Simulation summary

formula, space group, system, method, result
monoclinic C1 Ge1 Sn4, "Cm, #8", P = 1.5 GPa, r2SCAN, lattice parameter a 13.68 Å; lattice constant b 4.097 Å; lattice constant c 5.941 Å; density 6.157 g/cm³; mean nearest-neighbour distance 2.290 Å; shortest bond length from Ge to its first coordination sphere 1.975 Å
rhombohedral H1 I1 O1 Zr1, "R-3m, #166", P = 2 GPa, r2SCAN+D3(BJ), lattice parameter a 3.617 Å; lattice constant c 32.44 Å; density 6.374 g/cm³; mean nearest-neighbour distance 2.310 Å; shortest bond length from H to its first coordination sphere 2.104 Å; d_max from H to its first coordination shell 2.322 Å
SnGe, Imm2, -, r2SCAN, lattice parameter a 4.323 Å; lattice constant b 14.22 Å; lattice constant c 7.496 Å; density 5.518 g/cm³; mean nearest-neighbour distance 2.571 Å
tetragonal Pt8 Sn1, "I4/mmm, #139", -, r2SCAN, lattice parameter a 8.412 Å; lattice constant c 3.992 Å; density 19.75 g/cm³; mean nearest-neighbour distance 2.801 Å